Computed values

Ta(HI)NI adsorbed on the N-terminated (101̄1) surface of ε-TaN was studied in rev-vdW-DF2 (remark: some starts fell apart, so it may be short-lived), where its intra-adsorbate Ta–N bond length equals 1.89 Å.